| compound | symmetry | theory | result | experiment |
|---|---|---|---|---|
| Na$_{4}$CrTi$_{3}$S$_{8}$ | R3m, no. 160 | r2SCAN shifted to the HSE06 gap | refractive index n (λ → ∞) 2.76; high-frequency dielectric constant ε$_{∞}$ 7.64; n at 589 nm 3.16; Δn (long-wavelength limit) 0.637; optical birefringence at 589 nm 1.179; optical absorption edge at 1 μm⁻¹ (direct transitions only) 1.64 eV | - |
| Rb3PmF6 | P21/c | r2SCAN shifted to the HSE06 gap | refractive index n (λ → ∞) 1.42; high-frequency dielectric constant ε$_{∞}$ 2.02; n at 589 nm 1.43; Δn (long-wavelength limit) 0.005; optical birefringence at 589 nm 0.005; constringence 91 | - |
| CrSeBr | P3m1, no. 156 | r2SCAN+rVV10 shifted to the HSE06 gap | refractive index n (λ → ∞) 2.59; high-frequency dielectric constant ε$_{∞}$ 6.69; n at 589 nm 2.87; Δn (long-wavelength limit) 0.271; optical birefringence at 589 nm 0.340; optical absorption edge at 1 μm⁻¹ (direct transitions only) 2.54 eV | - |
| Zn2P2Se6 | R-3 | r2SCAN+rVV10 shifted to the HSE06 gap | refractive index n (λ → ∞) 2.80; high-frequency dielectric constant ε$_{∞}$ 7.83; n at 589 nm 3.06; Δn (long-wavelength limit) 0.477; optical birefringence at 589 nm 0.627; optical absorption edge at 1 μm⁻¹ (direct transitions only) 2.73 eV | - |
| Cs$_{2}$In$_{4}$O$_{7}$ | P-31m, no. 162 | r2SCAN shifted to the HSE06 gap | refractive index n (λ → ∞) 1.96; high-frequency dielectric constant ε$_{∞}$ 3.85; n at 589 nm 2.03; Δn (long-wavelength limit) 0.041; optical birefringence at 589 nm 0.041; constringence 19 | - |
| Ba$_{8}$HfTi$_{7}$O$_{24}$ | I4mm, no. 107 | r2SCAN shifted to the HSE06 gap | refractive index n (λ → ∞) 2.21; high-frequency dielectric constant ε$_{∞}$ 4.88; n at 589 nm 2.28; Δn (long-wavelength limit) 0.037; optical birefringence at 589 nm 0.054; constringence 22 | - |
| C9H14N2O6 | P21 | r2SCAN+rVV10 shifted to the HSE06 gap | refractive index n (λ → ∞) 1.63; high-frequency dielectric constant ε$_{∞}$ 2.65; n at 589 nm 1.65; Δn (long-wavelength limit) 0.194; optical birefringence at 589 nm 0.208; constringence 47 | - |
| Al$_{5}$As$_{3}$Se$_{3}$ | Pmm2, no. 25 | r2SCAN shifted to the HSE06 gap | refractive index n (λ → ∞) 2.57; high-frequency dielectric constant ε$_{∞}$ 6.61; n at 589 nm 2.74; Δn (long-wavelength limit) 0.021; optical birefringence at 589 nm 0.020; optical absorption edge at 1 μm⁻¹ (direct transitions only) 3.13 eV | - |
| C$_{18}$H$_{5}$F$_{5}$ | P-1, no. 2 | r2SCAN+rVV10 shifted to the HSE06 gap | refractive index n (λ → ∞) 2.17; high-frequency dielectric constant ε$_{∞}$ 4.70; n at 589 nm 2.53; Δn (long-wavelength limit) 1.484; optical birefringence at 589 nm 2.154; optical absorption edge at 1 μm⁻¹ (direct transitions only) 2.89 eV | - |
| C$_{13}$H$_{11}$ClN$_{2}$O$_{2}$ | P-1, no. 2 | r2SCAN+rVV10 shifted to the HSE06 gap | refractive index n (λ → ∞) 1.83; high-frequency dielectric constant ε$_{∞}$ 3.34; n at 589 nm 1.89; Δn (long-wavelength limit) 0.353; optical birefringence at 589 nm 0.415; constringence 18 | - |
| C$_{14}$H$_{16}$O$_{5}$ | P-1, no. 2 | r2SCAN+rVV10 shifted to the HSE06 gap | refractive index n (λ → ∞) 1.68; high-frequency dielectric constant ε$_{∞}$ 2.82; n at 589 nm 1.71; Δn (long-wavelength limit) 0.203; optical birefringence at 589 nm 0.233; constringence 32 | - |
| trigonal KLiSO$_{4}$ | - | r2SCAN shifted to the HSE06 gap | refractive index n (λ → ∞) 1.51; high-frequency dielectric constant ε$_{∞}$ 2.27; n at 589 nm 1.52; Δn (long-wavelength limit) 0.000; optical birefringence at 589 nm 0.000; constringence 87 | KLiSO4 (II, P63): size of the birefringence = 0.0006 (at 546.1 nm); KLiSO4 (hexagonal, P63): refractive index = 1.4697 (at 656.3 nm, along c) |